crystal	symmetry	theory	remark	highest zone-center phonon [cm⁻¹]
Ti2Co3Ag	R-3m	EAM (force field)	without LO-TO splitting	374